| Crystal | Space group | Functional | Magnetic moment [μB per atom] |
|---|---|---|---|
| CuF6 | R-3 | DFT (r2SCAN) | 0.14 |
| Ni2MoO6 | P-31m | r2SCAN+U | 0.22 |
| Ba7Co2O10 | I4/mmm | DFT (r2SCAN) | 0.00 |
| Fe2O3(OH) | Pmc2_1 | r2SCAN+rVV10 | 0.14 |
| RbAuO2 | Cmcm | r2SCAN+rVV10 | 0.00 |
| Mn(OH)4 | Pc | r2SCAN+rVV10 | 0.00 |
| barium metasilicate | Pna2_1 | hybrid DFT (HSE06) | 0.00 |
| CaCu3Ti4O12 | Im-3 | DFT (r2SCAN) | 0.00 |
| GdZn3 | Pm-3m | DFT (r2SCAN) | 0.00 |
| La2CuInSe5 | Cmc2_1 | r2SCAN+rVV10 | 0.00 |
| Sr6Sb3P | R-3c | r2SCAN+rVV10 | 0.00 |
| MnNi6GeTe | Amm2 | r2SCAN+rVV10 | 0.01 |